Calculated properties

When the gas-phase protolysis MoBr4 + HCOOH → Mo(HCOO)Br3 + HBr is calculated with PBE0-D3(BJ)//ωB97X-D3(BJ) (remark: the same calculation in ωB97M-V missed its lab check on transition metals' reaction enthalpies), the enthalpy of reaction at 298 K is 31.5 kJ/mol.
When the ligand transfer Cl* + Al(CH3)3 → CH3* + AlCl(CH3)2, which hands CH3 to a top Cu atom (originally bonded to 3 Cl) on CuCl(110) surface (simulation cell with a 1.60 nm² cross-section parallel to the surface) is calculated with ωB97M-V//r²SCAN+rVV10 (remark: not checked against measurements; the product has a lower form; the whole slab distorted, so it may not be the real surface), the energy of reaction between the separated reactants and the separated products is 1.03 eV.
We ran G0W0@ωB97X-D3(BJ)//ωB97X-D3(BJ) on gaseous CrO2Br (name: bromodioxochromium) (remark: not checked against measurements) and found that its IE of occupied level 7, numbered from the top with degenerate levels merged is 13.8 eV, its IE of occupied level 8, numbered from the top with degenerate levels merged is 13.9 eV, its IE of occupied level 9, numbered from the top with degenerate levels merged is 14.4 eV, its IE of occupied level 10, numbered from the top with degenerate levels merged is 14.5 eV, its IE of occupied level 11, numbered from the top with degenerate levels merged is 14.6 eV and its IE of occupied level 12, numbered from the top with degenerate levels merged is 15.1 eV.
We ran DFT-r2SCAN on an O atom (bonded to 2 Ga and 1 Zn; 3.88 Å from the defect) at an O vacancy holding one H (charge -1; as H on metal; the missing O was bonded to 1 Ga and 3 Zn; nearest metals Zn at 1.7 Å, Zn at 1.9 Å, Ga at 2.2 Å, Zn at 2.6 Å and Ga at 3.2 Å) in gallium zinc oxide (amorphous, 1 Ga per 1 Zn) (remark: not checked against measurements; a learned potential made the glass; metals trap two of the electrons; without the cell's charged background, about 0.2 eV higher per unit of positive charge; with the core hole its sign may differ) and found that its O 1s BE shift (initial state only) vs. mean O BE of the defect-free film is -0.46 eV and its change in the atom's initial-state O 1s binding energy on introducing the defect is -0.17 eV.
When the surface reaction SiH2I2* → SiH2I* + I* on silicon-terminated TaSi2(10-12) precovered with 7.9 CH3/nm² (1.53 nm² of surface per periodic cell) is calculated with rev-vdW-DF2 (remark: the layer has a lower arrangement that the search missed; the surface itself rearranges; a lower path, on which other bonds change too, may exist; the barrier may be too low, as DFT didn't follow the whole path), the TS I···Si distance (bond cleavage) is 3.27 Å, the modulus of the imaginary harmonic frequency of the transition structure on a rigid slab is 24 cm⁻¹, the Q_ads^TS (Bader, net) is -0.65 e and the ZPE difference between transition state and initial state is -0.03 eV.
When an O atom (in CO; bonded to C) of the adsorbed product of the step CCTBA → CO* + C11H10Co2O5* (CCTBA dissociates at its Co-C bond) on clean Ir(111) (at a coverage of 0.98/nm²) is calculated with r²SCAN on r²SCAN+rVV10 geometries (remark: the product may have lower forms), the ground-state Bader charge of O is -1.10 e, the q_Bader(O) with the core hole (hole charge included) is -0.74 e and the ΔN_Bader of the adsorbate (core-hole state minus ground state, overestimates charge transfer) is 0.93.
We ran DFT-PBEsol on polar orthorhombic (Pca21) Hf0.5Zr0.5O2 with La on 6.25% of the cation sites and H on 3.12% of the anion sites (stress-free, one quasi-random Hf15Zr15La2O62H2 cell) (remark: not checked against measurements) and found that its one third of the trace of the optical dielectric tensor is 5.33.
We ran HSE06 ΔSCF on r²SCAN+rVV10 geometries on a Cl atom (bonded to Ta, and to Ge of the surface) of intact adsorbed TaCl5 on bare Ge(100), with buckled dimers (p(2×2)) (coverage 0.78 per nm²) (remark: its lab check passed, but had no case like this) and found that its binding energy Eb of the chlorine 2p3/2 level with respect to the vacuum level of the surface without adsorbates (calibrated to one measured line) is 203.65 eV.
We ran DFT-HSE06 on Mg_Si-B_Si in 4H-SiC [P63mc] (4H polytype, charge 0, spin 3/2, on the quasi-cubic site of Si and the quasi-cubic site of Si, about C1 symmetry, nucleus: Mg with 4 C at 2.12 to 2.16 Å, part of the defect, 2.12 Å from the atom with the most spin) (remark: the ground state is unsure; the isotropic part lacks core polarization) and found that its ²⁵Mg Fermi contact term a_iso is 8.00 MHz and its anisotropic ²⁵Mg hyperfine coupling constant b (A∥ = a + 2b) is -0.32 MHz.
We ran rev-vdW-DF2 on the reaction Hf(CH3)(Cp)* → Hf(Cp)* + CH3* on Si-terminated HfSi(210) (axes b < c < a) (remark: this method missed its lab check) and found that its activation energy from the adsorbed reactant is 1.41 eV.
When Cr solute in V2N [P-31m] (chemical-potential range limited by precipitation of the pure elements or by vacancies forming spontaneously, without other compounds as competing phases) is calculated with PBEsol on r²SCAN geometries (remark: not checked against measurements), the Q_int (equilibrium, V-rich, from the most stable site) is 4.75 eV and the Q_int (equilibrium, N-rich, from the most stable site) is 6.43 eV.
We ran LAK on r²SCAN geometries on an O atom (bonded to 1 In and 2 Ga at 1.87 to 2.16 Å) in indium gallium oxide (amorphous, 2 In per 1 Ga) (defect-free quenched configuration #6) (remark: such values missed their lab check; a learned potential made the glass) and found that its ¹⁷O QCC (C_Q) is 4.14 MHz.